Simulation summary

With DFT-PBEsol, we obtain for La2PdSn3 (space group Cm, #8) a DOS near E_F (about ±0.2 eV) of 0.606 states/eV per atom, a Voigt–Reuss–Hill shear modulus of 30.55 GPa, a Young's modulus (Voigt–Reuss–Hill average) of 80.49 GPa, a ħω_p (directional average) of 1.960 eV, a ρ × λ (directional average) of 36.46 10⁻¹⁶ Ω m² and a Poisson's ratio (Hill) of 0.317. Calculations on Cd2OS (space group P3m1, #156) (at 2 GPa) with DFT (LDA) yield a lowest zone-center optical phonon frequency (negative if imaginary) of 30.88 1/cm. With AM05, we obtain for MgCdSnSe2S (space group Cm, #8) (remark: doubtful: it includes the strain energy of another functional's geometry) a formation energy of -0.68 eV atom⁻¹. With PET-OMat-S+D3(BJ) (machine-learned potential), we obtain for CaHgSe2 (space group R-3m) an average volume per atom of 24.6 Å³/atom. Calculations on InGa4As2Sb3 (space group R3m, #160) with PET-OMat-S (machine-learned potential) yield a lowest zone-center optical phonon frequency (negative if imaginary) of 31.68 1/cm. Calculations on YRuIrSi2 (space group I-4m2, #119) with DFT-HSE06 yield a calculated band gap of 0.00 eV. With DFT-HSE06, we obtain for TaNiSi (space group F-43m) (at 20 GPa) (remark: without LO-TO splitting) an ω_max(Γ) of 362 1/cm. Calculations on RhPt5 (space group C2/m, #12) (+3.6% uniaxial strain along [100]) with SevenNet-0 (machine-learned potential) yield an average volume per atom of 15.5 Å³/atom. With SevenNet-0 (machine-learned potential), we obtain for LiYPdSn (space group F-43m, #216) a polycrystalline longitudinal sound velocity of 4.082 km s⁻¹, a polycrystalline transverse sound velocity of 1.826 km s⁻¹ and an elastic-constant Debye temperature T_D of 229.5 K. With SevenNet-0 (machine-learned potential), we obtain for ZnCd2Al3Bi3Se3 (space group Cm) (remark: without LO-TO splitting) an ω_max(Γ) of 340 1/cm. With DFT-PBEsol, we obtain for Ag2HgGeSe3Te (space group Cm, #8) (at 3 GPa) an average volume per atom of 24.9 Å³/atom. With WC, we obtain for LiFe2Si (space group Fm-3m, #225) a formation energy of -0.17 eV atom⁻¹. With r²SCAN+rVV10, we obtain for ZrRu4Al3 (space group P4/mmm, #123) an average volume per atom of 14.2 Å³/atom. With DFT (LDA), we obtain for ScInN2 (space group R-3m, #166) a C13 of 111.4 GPa, a C33 of 395.8 GPa, a C44 of 110.2 GPa, a Poisson's ratio (Hill) of 0.247, a polycrystalline longitudinal sound velocity of 7.514 km s⁻¹ and a polycrystalline transverse sound velocity of 4.354 km s⁻¹. Calculations on Sc2TiN2 (space group R-3m, #166) with PBEsol+DMFT yield a largest paramagnetic-state d-shell local moment at long times of 0.065 Bohr magnetons, a largest instantaneous d-shell moment m_inst of 1.418 Bohr magnetons and a m*/m_band of 1.039. With DFT-r2SCAN, we obtain for Mg2ZrTiO6 (space group C2/m, #12) an average volume per atom of 11.0 Å³/atom. With DFT-r2SCAN, we obtain for In2Al2N3As (space group Pmm2, #25) (remark: without LO-TO splitting) an ω_max(Γ) of 612 1/cm. Calculations on Y2AuCu3 (space group P4mm, #99) with LAK yield a DOS near E_F (about ±0.2 eV) of 0.359 states/eV per atom. Calculations on TaMoNiAl (space group F-43m, #216) with DFT-PBEsol yield a bulk modulus of 199 GPa. Calculations on TiSi3C4 (space group P-4m2, #115) with DFT-r2SCAN yield a calculated minimum direct band gap of 1.648 eV. Calculations on ScSI (space group R-3m, #166) with LDA (VWN) yield a CBM effective mass of 2.24 m₀. With vdW-DF3-opt1, we obtain for CdLaZnIn2 (space group I4mm, #107) a DOS near E_F (about ±0.2 eV) of 0.271 states/eV per atom. Calculations on MgZr3 (space group I4/mmm, #139) (-1.5% biaxial strain in the (001) plane) with EAM (force field) yield an E_strained − E_unstrained of 2.918 meV/atom and a mean biaxial stress (tension positive) of -1.407 GPa. Calculations on Mg4IrPtAl2 (space group P-6m2) with SCAN+rVV10 yield a formation energy of -0.76 eV atom⁻¹. Calculations on NbPd6Sb (space group P4/mmm, #123) with DFT-r2SCAN yield a density of 11.21 g/cm3, a mean distance to the closest neighbouring atom of 2.769 Å, a cell parameter a of 5.673 Å, a c lattice constant of 3.926 Å and a Nb-site bond length averaged over the 12 nearest neighbours of 2.783 Å. Calculations on In4Ga2As3Sb3 (space group P3m1, #156) (+0.5% uniaxial strain along [1-100]) with HISS yield an average volume per atom of 29.3 Å³/atom. With rigid-ion Morse (force field), we obtain for MgZnO2 (space group Cmmm) (+0.75% biaxial strain in the (001) plane) an average volume per atom of 12.5 Å³/atom. Calculations on Mg4SbPN6 (space group Cm, #8) with PET-OMAD-S (machine-learned potential) yield an average volume per atom of 12.2 Å³/atom. With HISS, we obtain for VW (space group Cmmm, #65) an average volume per atom of 14.4 Å³/atom. With DFT-PBEsol, we obtain for MnIn (space group P6/mmm, #191) (-2% uniaxial strain along [11-20]) a magnetic moment per atom of 1.37 μ_B/atom. Calculations on HfTi3 (space group Cmcm, #63) with DFT-HSE06 yield a calculated band gap of 0.00 eV. Calculations on MgSrCu2 (space group P63/mmc, #194) (on the lattice of MgLaCu2) with MS-B86bl yield a DOS near E_F (about ±0.2 eV) of 0.455 states/eV per atom.